DFT (PBE) predicts that a neutral Zn vacancy (site 2 of 2) in Cd2ZnTe3 [P3m1] (36-atom cell, from the pure elements) has a formation energy E_f of 2.40 eV. PBEsol+D3 gives the neutral Al_Ga defect in Ga₂AlPAs₂ [Imm2] (vs. pure elements, 30 atoms/cell) (remark: doubtful: it includes the strain energy of another functional's geometry) a formation energy E_f of -0.26 eV. PET-OMat-S (machine-learned potential) predicts that a neutral Ge vacancy in GeSi2O6 [C2] (36-atom cell, from the pure elements) has a formation energy E_f of 12.43 eV. DFT (PBEsol) predicts that the neutral Al_Sb defect in Al₃As₂Sb [I4̄m2] (vs. pure elements, 30 atoms/cell) has a formation energy E_f of 2.50 eV. optB88-vdW predicts that the neutral V_Zn defect (next to 1 Se and 3 Te) in ordered ZnSe₀.₅Te₀.₅ [P3m1] (+3% biaxial (0001) strain, 36-atom supercell, elemental reference states) (remark: doubtful: it includes the strain energy of another functional's geometry) has a formation energy E_f of 2.17 eV. MACE-MPA-0 (machine-learned potential) predicts that a neutral Ni vacancy in Co2NiSi6 [C2/m] (36-atom cell, from the pure elements) has a formation energy E_f of 2.43 eV. DFT (PBE) predicts that a neutral Ga interstitial in InGa2AlAs4 [R3m] (32-atom cell, from the pure elements) (remark: doubtful) has a formation energy E_f of 2.20 eV. SCAN gives the neutral Fᵢ defect in ordered Ca₀.₅Sr₀.₅F₂ [R3̄m] (vs. pure elements, 24 atoms/cell) (remark: doubtful: it includes the strain energy of another functional's geometry) a formation energy E_f of 0.47 eV. SevenNet-l3i5 (machine-learned potential) gives the neutral Irᵢ defect in hexagonal close-packed Ir (vs. pure elements, 36 atoms/cell) a formation energy E_f of 7.14 eV. SevenNet-l3i5 (machine-learned potential) predicts that the neutral Zrᵢ defect in HfZr₂TiO₈ [I4̄] (vs. pure elements, 24 atoms/cell) has a formation energy E_f of 1.82 eV. DFT (PBE) predicts that the neutral V_Ag defect (site 1 of 2) in Ag₂ReTcO₈ [I4̄] (vs. pure elements, 24 atoms/cell) has a formation energy E_f of 1.29 eV. rSCAN predicts that the neutral V_Ge defect (site 4 of 5) in ordered Si₀.₅Ge₂.₅N₄ [Pm] (vs. pure elements, 28 atoms/cell) (remark: doubtful: it includes the strain energy of another functional's geometry) has a formation energy E_f of 9.39 eV. DFT (PBE) predicts that a neutral In vacancy in delafossite CuInO2 [R-3m] (28-atom cell, from the pure elements) has a formation energy E_f of 5.09 eV. LAK gives a neutral Ti vacancy (site 1 of 2) in Ti5SiN8 [I-4] (28-atom cell, from the pure elements) (remark: doubtful: it includes the strain energy of another functional's geometry) a formation energy E_f of 11.10 eV. PET-OMat-S (machine-learned potential) gives the neutral V_Co defect in Fe₅Co₃ [Im3̄m] (cobalt-rich, 32 atoms/cell) a formation energy E_f of 1.91 eV. PET-MAD-S 1.6 (machine-learned potential) predicts that the neutral V_N defect (next to 1 Hf and 5 Ti) in ordered Hf₀.₂₅Ti₀.₇₅N [Cmmm] (vs. pure elements, 32 atoms/cell) has a formation energy E_f of 2.76 eV. DFT (PBEsol) predicts that a neutral Cu vacancy in AgCuS [Cmcm] (24-atom cell, from the pure elements) has a formation energy E_f of 0.28 eV. PET-OMat-S (machine-learned potential) gives a neutral H interstitial in Na5Cl4Br [R-3m] (30-atom cell, from the pure elements) a formation energy E_f of 2.39 eV. TPSS predicts that the neutral V_Al defect (next to 10 Al and 2 Ni) in Ni₂Al₅ [C2/m] (nickel-rich, 28 atoms/cell) (remark: doubtful: it includes the strain energy of another functional's geometry) has a formation energy E_f of 0.68 eV. LAK predicts that a neutral Si vacancy (site 9 of 11) in GeSi11 [Cm] (36-atom cell, Ge-rich) (remark: doubtful: it includes the strain energy of another functional's geometry) has a formation energy E_f of 3.77 eV. LAK predicts that the neutral V_Te defect (site 8 of 9) in a sheet of Bi₂Sb₄Te₉ (vs. pure elements, 30 atoms/cell) (remark: doubtful: it includes the strain energy of another functional's geometry) has a formation energy E_f of 1.06 eV. DFT (PBE) gives the neutral V_W defect in 2H-WSe₂ (+0.8% biaxial (0001) strain, 24-atom supercell, Se-rich conditions) (remark: doubtful: it includes the strain energy of another functional's geometry) a formation energy E_f of 2.96 eV. DFT (r2SCAN) predicts that the neutral V_Sb defect (site 4 of 7) in Ga₄Al₃Sb₇ [Cm] (vs. pure elements, 42 atoms/cell) (remark: doubtful: it includes the strain energy of another functional's geometry) has a formation energy E_f of 3.34 eV. MACE-MPA-0 (machine-learned potential) predicts that a neutral H interstitial in cubic Ag2O [Pn-3m] (24-atom cell, O-rich) has a formation energy E_f of -0.27 eV.